| formula | space group | theory | plasmonic quality −ε1/ε2 at 633 nm | sunlight absorbed by an opaque piece [%] | daylight through a 10 nm film [%] | width of hyperbolic range [eV] | mean interband ε2 from 800 to 2500 nm |
|---|---|---|---|---|---|---|---|
| Sn2PbPo3 | Immm | r2SCAN+rVV10 | 0.81 | 24 | 10 | 0.00 | 65 |